Calculated properties

crystal & symmetry & theory & result \\
\hline
C₁₈H₁₆N₂O₂ & No. 2 & r2SCAN+rVV10 & nearest neighbours (H–O) 1.00 Å; nearest neighbours (C–H) 1.08 Å; nearest neighbours (C–N) 1.33 Å; nearest neighbours (C–O) 1.35 Å \\
Tl₂CrZr₂Se₆ & No. 12 & r2SCAN+rVV10 & nearest neighbours (Cr–Se) 2.59 Å; nearest neighbours (Zr–Se) 2.67 Å; nearest neighbours (Tl–Se) 3.22 Å \\
RbZrP2Se7 & C2 & r2SCAN+rVV10 & nearest neighbours (P–Se) 2.21 Å; nearest neighbours (Zr–Se) 2.69 Å; nearest neighbours (Rb–Se) 3.55 Å \\
CdInCrS₄ & No. 74 & DFT-r2SCAN & nearest neighbours (Cr–S) 2.44 Å; nearest neighbours (Cd–S) 2.51 Å; nearest neighbours (In–S) 2.59 Å \\
PbCuScSeS2 & Cmcm & DFT-r2SCAN & nearest neighbours (Cu–S) 2.28 Å; nearest neighbours (Cu–Se) 2.46 Å; nearest neighbours (Sc–S) 2.62 Å; nearest neighbours (Pb–S) 3.05 Å \\
Ni₈RuTe₈ & No. 225 & DFT-r2SCAN & nearest neighbours (Ni–Te) 2.46 Å; nearest neighbours (Ru–Te) 2.65 Å \\
Cs(Cl₂)(NO₃)₂ & No. 2 & DFT-r2SCAN & nearest neighbours (N–O) 1.24 Å; nearest neighbours (Cl–Cl) 2.02 Å; nearest neighbours (Cs–O) 3.15 Å \\
Cs₂RbScF₆ & No. 225 & DFT-r2SCAN & nearest neighbours (Sc–F) 2.02 Å; nearest neighbours (Rb–F) 2.67 Å; nearest neighbours (Cs–F) 3.33 Å \\
Rh₂ZrSb & No. 194 & DFT-r2SCAN & nearest neighbours (Rh–Sb) 2.63 Å; nearest neighbours (Rh–Zr) 2.88 Å \\
KTlV₂O₆ & No. 15 & DFT-r2SCAN & nearest neighbours (V–O) 1.63 Å; nearest neighbours (Tl–O) 2.69 Å; nearest neighbours (K–O) 2.78 Å \\
Na2Ce2US6 & C2/m & r2SCAN+rVV10 & nearest neighbours (U–S) 2.68 Å; nearest neighbours (Ce–S) 2.82 Å; nearest neighbours (Na–S) 2.91 Å \\
CsBiIn₂Br₆ & No. 146 & r2SCAN+rVV10 & nearest neighbours (Bi–Br) 2.82 Å; nearest neighbours (In–Br) 3.06 Å; nearest neighbours (Cs–Br) 3.62 Å \\
GeIrTe4 & C2/m & r2SCAN+rVV10 & nearest neighbours (Ir–Te) 2.65 Å; nearest neighbours (Ge–Te) 2.77 Å \\
Sc₂PdAg & No. 123 & DFT-r2SCAN & nearest neighbours (Sc–Pd) 2.86 Å; nearest neighbours (Sc–Ag) 2.95 Å \\
Ni₁₂CuGa₃ & No. 123 & DFT-r2SCAN & nearest neighbours (Ni–Cu) 2.47 Å; nearest neighbours (Ni–Ni) 2.47 Å; nearest neighbours (Ni–Ga) 2.50 Å \\
K₃AgCu₂Cl₈ & No. 164 & r2SCAN+rVV10 & nearest neighbours (Cu–Cl) 2.16 Å; nearest neighbours (Ag–Cl) 2.59 Å; nearest neighbours (K–Cl) 2.96 Å \\
BaMg₂P₂ & No. 70 & r2SCAN+rVV10 & nearest neighbours (Mg–P) 2.53 Å; nearest neighbours (Ba–P) 3.23 Å \\
Fe₃IrAl₄ & No. 47 & DFT-r2SCAN & nearest neighbours (Fe–Al) 2.54 Å; nearest neighbours (Ir–Al) 2.55 Å \\
Sr₆FeIr₂O₁₂ & No. 12 & r2SCAN+U & nearest neighbours (Ir–O) 1.94 Å; nearest neighbours (Fe–O) 1.98 Å; nearest neighbours (Sr–O) 2.43 Å \\
LaIrAl₁₁ & No. 12 & DFT-r2SCAN & nearest neighbours (Al–Al) 2.59 Å; nearest neighbours (Ir–Al) 2.59 Å; nearest neighbours (La–Al) 3.30 Å \\
FeNiRh2 & I-4m2 & DFT-r2SCAN & nearest neighbours (Fe–Rh) 2.61 Å; nearest neighbours (Ni–Rh) 2.61 Å \\
Sc8GeSe4S3 & R-3m & DFT-r2SCAN & nearest neighbours (Sc–S) 2.59 Å; nearest neighbours (Sc–Ge) 2.62 Å; nearest neighbours (Sc–Se) 2.76 Å \\
CeYZn₂As₂O₂ & No. 99 & DFT-r2SCAN & nearest neighbours (Y–O) 2.26 Å; nearest neighbours (Ce–O) 2.34 Å; nearest neighbours (Zn–As) 2.54 Å \\
C₁₀H₅Cl₄NS₂ & No. 4 & r2SCAN+rVV10 & nearest neighbours (C–H) 1.08 Å; nearest neighbours (C–N) 1.31 Å; nearest neighbours (C–C) 1.38 Å; nearest neighbours (C–S) 1.69 Å; nearest neighbours (C–Cl) 1.74 Å \\